First-principles data

With HSE06 ΔSCF, we obtain for a Si atom (bonded to 3 O at 1.63 to 1.64 Å and 1 Si at 2.38 Å; 1.4 Å from the defect's centre; 2.4 Å into the amorphous SiO2 from the interface) at an O vacancy (charge 0; 2.2 Å into the amorphous SiO2 from the interface) in a stack of SiO2 on Si(111) (remark: atoms' shifts narrowly missed their lab check; one small model of the interface; the frozen core made Si's shifts 12% too large in test molecules) a core-level Si 2p binding-energy shift (relative to the same atom without the defect) of -0.72 eV.
Calculations on a substitutional B impurity next to a substitutional Zn impurity in Si (charge -1, atom: Si with 1 Zn at 2.33 Å and 3 Si at 2.33 to 2.36 Å, 2.3 Å from the defect) with r²SCAN ΔSCF (remark: such values missed their lab check; one k-point can split like atoms by about 0.3 eV; the frozen core may make Si's shifts 10 to 20% too large) yield a core-level Si 2p binding-energy shift (relative to the perfect crystal) of -0.95 eV, an initial-state part of the Si 2p shift (relative to the perfect crystal) of -0.92 eV and a final-state (screening) part of the Si 2p shift (relative to the perfect crystal) of -0.03 eV.
With PBEsol ΔSCF on HSE06 geometries, we obtain for a Si atom (bonded to 1 H at 1.74 Å and 4 C at 1.90 to 2.00 Å; bonded to the added H; 3.1 Å into the 4H-SiC from the interface at the Si face (0001) of 4H-SiC) at interstitial H (charge -1; 2.5 Å into the 4H-SiC from the interface at the Si face (0001) of 4H-SiC) in a stack of SiO<sub>2</sub>/4H-SiC structure (polar faces) after nitridation (remark: atoms' shifts narrowly missed their lab check; one small model of the interface; the frozen core made Si's shifts 12% too large in test molecules) a core-level Si 2p binding-energy shift (relative to the mean line inside the 4H-SiC without the defect) of -0.38 eV, an initial-state part of the Si 2p shift (relative to the mean line inside the 4H-SiC without the defect) of -0.30 eV and a final-state (screening) part of the Si 2p shift (relative to the mean line inside the 4H-SiC without the defect) of -0.08 eV.
With PBEsol ΔSCF on r²SCAN geometries, we obtain for the H interstitial in 4H-SiC (4H polytype, charge -1, atom: Si with 1 H at 1.79 Å and 4 C at 1.89 to 1.96 Å, 1.8 Å from the defect) (remark: such values missed their lab check; the frozen core may make Si's shifts 10 to 20% too large) a core-level Si 2p binding-energy shift (relative to the same site in the perfect crystal) of -0.50 eV and a core-level Si 2p binding-energy shift (relative to the mean over Si's sites in the perfect crystal) of -0.48 eV.